At the RPA@r2SCAN level, HfSSe in P21/m shows a formation enthalpy of -1.7 eV/atom.
At the HSE level, MgSrCs2I2Br4 in I4/mmm, #139 shows an effective mass of electrons of 0.30 m_0.
At the TM level, Ga7NSb6 in I-4m2, #119 shows a DOS within ~0.4 eV of EF of 0.128 states/eV per atom.
According to PET-MAD-S 1.6 (machine-learned potential), Mo8W in I4/mmm, #139 (+2.4% biaxial strain in the (100) plane) has a strain energy of 19.80 meV per atom and a mean in-plane stress σ∥ (positive = tensile) of 8.474 GPa.
According to SevenNet-0 (machine-learned potential), BiCu2CsCl6 in R-3, #148 has a bulk modulus B of 13 GPa.
At the GGA-PBEsol level, ZnCuPtHf in F-43m, #216 shows an elastic stiffness coefficient c44 of 40.30 GPa, a Drude plasma energy ħω_p averaged over directions of 4.947 eV, a bulk resistivity × MFP, directional mean of 10.64 10⁻¹⁶ Ω m², an isotropic Poisson ratio (VRH) of 0.436, a longitudinal sound velocity vl (polycrystalline) of 3.832 km s⁻¹ and a S-wave velocity of the polycrystalline material of 1.288 km s⁻¹.
According to r²SCAN, Ga2AlBN4 in P-42m (+1.5% biaxial strain in the (001) plane) has an out-of-plane strain normal to (001) of -1.465 %.
At the r2SCAN+D3(BJ) level, C5N4 in R3c, #161 (at 2 GPa) shows an average volume per atom of 12 A^3/atom.